bare Ru(0001) versus amorphous Ta2O5 with 4.7 OH per nm², initial uptake of tricarbonyl(trimethylenemethane)ruthenium after the inhibitor (dimethylamino)trimethylsilane (100 Pa; a full layer wherever it stays), precursor at 10 Pa by transition-state theory on r²SCAN+rVV10 (no better than guessing on published processes) (remark: this method missed its lab check on sticking probabilities; first steps on ideal surfaces, not a film's selectivity; one patch of a glass that a learned potential made; the slab has a lower form; this approach missed its lab check on selectivity; uptake on Ru(0001) is rough) -> log10 of the uptake rate ratio of Ru(0001) to Ta2O5 at 150 °C 55.4